We ran SevenNet-0 (machine-learned potential) on MnRh (space group Pm-3m) and found that its E_form is -0.20 eV/atom.